{"compound": "rhombohedral Ga2AsSb", "space_group": "No. 160", "system": "+2% (10-10) biaxial strain, out-of-plane dimension fixed", "method": "DFT-PBEsol", "mean distance to the nearest neighbour [Å]": 2.544, "shortest distance from Ga to its first shell of neighbours [Å]": 2.484, "longest distance from Ga to its first shell of neighbours [Å]": 2.698}
{"compound": "hexagonal Pt3W", "space_group": "No. 194", "system": "same cell size and shape as WRh3", "method": "DFT-r2SCAN", "mean distance to the nearest neighbour [Å]": 2.658, "mean distance from the Pt site to its 12 nearest neighbours [Å]": 2.717}
{"compound": "orthorhombic Sc2PSe", "space_group": "No. 59", "system": "+1.5% (001) biaxial strain, out-of-plane dimension fixed", "method": "DFT-r2SCAN", "mean distance to the nearest neighbour [Å]": 2.637, "shortest distance from P to its first shell of neighbours [Å]": 2.592, "longest distance from P to its first shell of neighbours [Å]": 2.725}
{"compound": "orthorhombic perovskite monostrontium ruthenate", "system": "shear strain of +2.25% between the [100] and [010] directions", "method": "DFT-r2SCAN", "mean distance to the nearest neighbour [Å]": 2.084, "shortest distance from O to its first shell of neighbours [Å]": 1.979, "longest distance from O to its first shell of neighbours [Å]": 1.992}
{"compound": "monoclinic ZnMg4SeTe4", "space_group": "No. 8", "system": "+2.25% (001) biaxial strain, out-of-plane dimension fixed", "method": "DFT-HSE06", "mean distance to the nearest neighbour [Å]": 2.709, "shortest distance from Zn to its first shell of neighbours [Å]": 2.523, "longest distance from Zn to its first shell of neighbours [Å]": 2.733}
{"compound": "BaMn2PSb", "space_group": "I4mm", "system": "on the lattice of BaMn2PAs", "method": "DFT-PBEsol", "mean distance to the nearest neighbour [Å]": 2.466, "mean distance from the Sb site to its 4 nearest neighbours [Å]": 2.505}
{"compound": "tetragonal Al2Co3Cu", "space_group": "No. 123", "system": "same cell size and shape as TiCo3Al2", "method": "DFT-PBEsol", "mean distance to the nearest neighbour [Å]": 2.475, "mean distance from the Cu site to its 8 nearest neighbours [Å]": 2.466}
{"compound": "rhombohedral Cu6SrF8", "space_group": "No. 148", "system": "+2.25% (0001) biaxial strain, out-of-plane dimension fixed", "method": "DFT-r2SCAN", "mean distance to the nearest neighbour [Å]": 2.015, "shortest distance from Cu to its first shell of neighbours [Å]": 1.965, "longest distance from Cu to its first shell of neighbours [Å]": 2.199}
{"compound": "hexagonal Ga3AuSc3Ge2", "space_group": "No. 189", "system": "same cell size and shape as Sc3NiGa3Ge2", "method": "DFT-r2SCAN", "mean distance to the nearest neighbour [Å]": 2.619, "mean distance from the Au site to its 9 nearest neighbours [Å]": 2.647}
{"compound": "monoclinic Cr2Lu2C3", "space_group": "No. 12", "system": "+1.6% (100) biaxial strain, out-of-plane dimension fixed", "method": "DFT-r2SCAN", "mean distance to the nearest neighbour [Å]": 2.067, "shortest distance from Lu to its first shell of neighbours [Å]": 2.410, "longest distance from Lu to its first shell of neighbours [Å]": 2.577}
{"compound": "trigonal Bi4Ag2Mg2Sr3", "space_group": "No. 164", "system": "+2.4% (0001) biaxial strain, out-of-plane dimension fixed", "method": "DFT-r2SCAN", "mean distance to the nearest neighbour [Å]": 3.092, "shortest distance from Bi to its first shell of neighbours [Å]": 2.879, "longest distance from Bi to its first shell of neighbours [Å]": 3.026}
{"compound": "CoSn", "space_group": "P21/c", "system": "on the lattice of IrSn", "method": "DFT-PBEsol", "mean distance to the nearest neighbour [Å]": 2.634, "mean distance from the Co site to its 13 nearest neighbours [Å]": 2.974}